{"compound": "GaP (F-43m) with C on 1.56% of the P sites (3.9×10²⁰ cm⁻³)", "system": "periodic array of neutral dopants, at the undoped r2SCAN lattice", "method": "r²SCAN", "remark": "not checked against measurements", "mean lattice strain Δa/a on cell relaxation [%]": -0.251, "(Δa/a)/N_dopant [Å3]": -6.51, "calculated band gap change due to dopant-induced lattice strain alone [eV]": -0.013}
{"compound": "cubic diamond (Fd-3m) with 0.781% substitution of C by B (dopant density 1.4×10²¹ cm⁻³)", "system": "periodic array of neutral dopants, at the undoped r2SCAN lattice", "method": "r²SCAN", "mean lattice strain Δa/a on cell relaxation [%]": 0.081, "(Δa/a)/N_dopant [Å3]": 0.58}
{"compound": "GaAlAs2 (P-4m2) with Be on 3.12% of the Ga sites (3.4×10²⁰ cm⁻³)", "system": "ordered alloy, periodic array of neutral dopants, at the undoped r2SCAN lattice", "method": "r²SCAN", "remark": "not checked against measurements", "mean lattice strain Δa/a on cell relaxation [%]": -0.132, "c-axis lattice strain upon cell relaxation [%]": -0.101, "in-plane lattice strain (⊥ c) on relaxing the cell [%]": -0.147, "(Δa/a)/N_dopant [Å3]": -3.86, "calculated band gap change due to dopant-induced lattice strain alone [eV]": 0.012}
{"compound": "yttrium-doped InP (F-43m) with a dopant concentration of 3.1×10²⁰ atoms/cm³ (1.56% of the indium replaced)", "system": "periodic array of neutral dopants, at the undoped r2SCAN+rVV10 lattice", "method": "r²SCAN", "remark": "not checked against measurements", "mean lattice strain Δa/a on cell relaxation [%]": 0.113, "(Δa/a)/N_dopant [Å3]": 3.69, "calculated band gap change due to dopant-induced lattice strain alone [eV]": -0.020}
{"compound": "C-substituted GaSb (F-43m, Sb-site dopant fraction 6.25%, dopant concentration 1.1×10²¹ cm⁻³)", "system": "periodic array of neutral dopants, at the undoped r2SCAN+rVV10 lattice", "method": "r²SCAN", "mean lattice strain Δa/a on cell relaxation [%]": -1.599, "(Δa/a)/N_dopant [Å3]": -14.55}
{"compound": "HfS₂:Cl (space group P-3m1) with Cl substituting 1.04% of S, [Cl_S] = 3.1×10²⁰ cm⁻³", "system": "bulk layered crystal, periodic array of neutral dopants, at the undoped r2SCAN+rVV10 lattice", "method": "r2SCAN+rVV10", "remark": "not checked against measurements", "mean lattice strain Δa/a on cell relaxation [%]": -0.014, "c-axis lattice strain upon cell relaxation [%]": 0.087, "in-plane lattice strain (⊥ c) on relaxing the cell [%]": -0.064, "(Δa/a)/N_dopant [Å3]": -0.45, "calculated band gap change due to dopant-induced lattice strain alone [eV]": 0.000}
{"compound": "P-3m1 HfS₂ doped with 1.7×10^21 cm^-3 As on S sites (5.56% substitution)", "system": "bulk layered crystal, periodic array of neutral dopants, at the undoped r2SCAN+rVV10 lattice", "method": "r2SCAN+rVV10", "remark": "not checked against measurements", "mean lattice strain Δa/a on cell relaxation [%]": -0.352, "c-axis lattice strain upon cell relaxation [%]": -1.565, "in-plane lattice strain (⊥ c) on relaxing the cell [%]": 0.254, "(Δa/a)/N_dopant [Å3]": -2.13, "calculated band gap change due to dopant-induced lattice strain alone [eV]": -0.054}
{"compound": "beryllium-doped AlAs (F-43m) with a dopant concentration of 6.8×10²⁰ atoms/cm³ (3.12% of the aluminum replaced)", "system": "periodic array of neutral dopants, at the undoped r2SCAN lattice", "method": "r²SCAN", "remark": "not checked against measurements", "mean lattice strain Δa/a on cell relaxation [%]": -0.244, "(Δa/a)/N_dopant [Å3]": -3.58, "calculated band gap change due to dopant-induced lattice strain alone [eV]": -0.011}
{"compound": "Ge_Sn-doped Zn₂SnO₄ (P₄₁₂₂) at 25% site fraction, 3.1×10²¹ Ge/cm³", "system": "periodic array of neutral dopants, at the undoped r2SCAN lattice", "method": "r²SCAN", "remark": "not checked against measurements", "mean lattice strain Δa/a on cell relaxation [%]": -0.841, "c-axis lattice strain upon cell relaxation [%]": -0.940, "in-plane lattice strain (⊥ c) on relaxing the cell [%]": -0.792, "(Δa/a)/N_dopant [Å3]": -2.73, "calculated band gap change due to dopant-induced lattice strain alone [eV]": 0.108}
{"compound": "germanium-doped AlSb (F-43m) with a dopant concentration of 2.7×10²⁰ atoms/cm³ (1.56% of the antimony replaced)", "system": "periodic array of neutral dopants, at the undoped r2SCAN+rVV10 lattice", "method": "r²SCAN", "remark": "not checked against measurements", "mean lattice strain Δa/a on cell relaxation [%]": -0.111, "(Δa/a)/N_dopant [Å3]": -4.13, "calculated band gap change due to dopant-induced lattice strain alone [eV]": -0.005}
{"compound": "hafnium-doped cubic-phase SrTiO₃ (Pm-3m) (Hf on 3.7% of Ti sites, 6.2×10²⁰ Hf atoms per cm³)", "system": "periodic array of neutral dopants, at the undoped r2SCAN lattice", "method": "r²SCAN", "remark": "not checked against measurements; forms that distort the whole host were lower", "mean lattice strain Δa/a on cell relaxation [%]": 0.192, "(Δa/a)/N_dopant [Å3]": 3.09, "calculated band gap change due to dopant-induced lattice strain alone [eV]": -0.013}
{"compound": "Be-substituted GaAlAs₂ (P-4m2, 6.25% of Ga atoms replaced, dopant density 6.8×10²⁰ cm⁻³)", "system": "ordered alloy, periodic array of neutral dopants, at the undoped r2SCAN lattice", "method": "r²SCAN", "remark": "not checked against measurements", "mean lattice strain Δa/a on cell relaxation [%]": -0.264, "c-axis lattice strain upon cell relaxation [%]": -0.218, "in-plane lattice strain (⊥ c) on relaxing the cell [%]": -0.287, "(Δa/a)/N_dopant [Å3]": -3.86, "calculated band gap change due to dopant-induced lattice strain alone [eV]": 0.024}
{"compound": "C-substituted 2H-WS₂ (P63/mmc, 2.08% of S replaced, N_C = 7.7×10²⁰ cm⁻³)", "system": "bulk layered crystal, periodic array of neutral dopants, at the undoped r2SCAN+rVV10 lattice", "method": "r2SCAN+rVV10", "remark": "not checked against measurements", "mean lattice strain Δa/a on cell relaxation [%]": -0.086, "c-axis lattice strain upon cell relaxation [%]": -0.290, "in-plane lattice strain (⊥ c) on relaxing the cell [%]": 0.015, "(Δa/a)/N_dopant [Å3]": -1.13, "calculated band gap change due to dopant-induced lattice strain alone [eV]": -0.015}
{"compound": "4H-SiC (P63mc) with a substitutional Mn concentration of 3.0×10²¹/cm³ (6.25% of C lattice sites)", "system": "periodic array of neutral dopants, site beside 4 Si (hexagonal), at the undoped r2SCAN lattice, site symmetry m", "method": "r²SCAN", "remark": "not checked against measurements; another form is close in energy, and other methods may prefer it", "mean lattice strain Δa/a on cell relaxation [%]": 0.757, "c-axis lattice strain upon cell relaxation [%]": 1.326, "in-plane lattice strain (⊥ c) on relaxing the cell [%]": 0.472, "(Δa/a)/N_dopant [Å3]": 2.50, "calculated band gap change due to dopant-induced lattice strain alone [eV]": -0.042}
{"compound": "zinc-blende SiC (3C, F-43m) containing 7.6×10²⁰ B atoms/cm³ in place of 1.56% of the Si atoms", "system": "periodic array of neutral dopants, at the undoped r2SCAN lattice", "method": "r²SCAN", "remark": "not checked against measurements", "mean lattice strain Δa/a on cell relaxation [%]": -0.156, "(Δa/a)/N_dopant [Å3]": -2.07, "calculated band gap change due to dopant-induced lattice strain alone [eV]": -0.003}